DFT results

1. monoclinic InGa₂AlO₆ (C2/c): r²SCAN computed Kane energy of the transition across the least direct gap 1.53 eV
2. monoclinic Sb₃AsTe₆ (P2₁/m): r2SCAN+D4 computed Kane energy of the transition across the least direct gap 0.51 eV
3. orthorhombic InAl₂N₃ (Cmc2₁): r²SCAN computed Kane energy of the transition across the least direct gap 3.06 eV